DFT results

Within DFT-r2SCAN, PdNi$_{2}$ (space group Immm) is found to have a ΔH$_{f}$ of 0.04 eV/atom.
Within DFT-HSE06, MoO$_{5}$S (space group P$\bar{1}$) is found to have a computed minimum direct band gap of 1.80 eV.
TaTe$_{3}$ (space group Cmcm) was studied in r2SCAN+rVV10, where its σ$_{abs}$/V for a small spherical nanoparticle in water at λ = 400–700 nm equals 10 μm²/μm³ and its σ$_{abs}$/V for a small spherical nanoparticle in water at λ = 700–1350 nm equals 6.1 μm²/μm³.
Within DFT-r2SCAN, SnRh$_{3}$Sr$_{3}$ (space group Cmcm) is found to have a σ$_{abs}$/V for a small spherical nanoparticle in water at λ = 400–700 nm of 20 μm²/μm³ and a σ$_{abs}$/V for a small spherical nanoparticle in water at λ = 700–1350 nm of 6.4 μm²/μm³.
Within DFT-r2SCAN, LaIrAuGa2 (space group P4/nmm) is found to have an imaginary dielectric function ε$_{2}$ (interband only) at 0.5 eV of 78, an imaginary dielectric function ε$_{2}$ (interband only) at 0.75 eV of 52, an imaginary dielectric function ε$_{2}$ (interband only) at 1 eV of 37, an imaginary dielectric function ε$_{2}$ (interband only) at 1.25 eV of 27, an imaginary dielectric function ε$_{2}$ (interband only) at 1.5 eV of 23 and an imaginary dielectric function ε$_{2}$ (interband only) at 2 eV of 16.
PuTl$_{2}$RbI$_{6}$ (space group R3) was studied in r2SCAN+rVV10, where its energy above the convex hull equals 51 meV atom⁻¹, its energy of cohesion equals 2.96 eV/atom, its mass per unit volume equals 5.25 g/cc and its E$_{form}$ (SOC) equals -1.111 eV/atom.
Within r2SCAN+U, V$_{4}$OF$_{11}$ (space group C2) is found to have a valence band edge splitting ΔE$_{v}$ between spin channels of 0.34 eV and a fully spin-polarised energy range at the bottom of the conduction band of 0.49 eV.
Within r2SCAN+U+rVV10 shifted to the HSE06 gap, MnTlLiI$_{4}$ (space group I$\bar{4}$) is found to have a direct absorption onset at α = 1 μm⁻¹ of 4.00 eV, a computed absorption onset energy minus bandgap of 0.18 eV, a direct absorption onset at α = 10 μm⁻¹ of 4.39 eV, a direct absorption coefficient at 589 nm of 0.00 per μm and a maximum theoretical PV efficiency for a 0.5-micrometer-thick absorber (direct absorption only) of 0.1 %.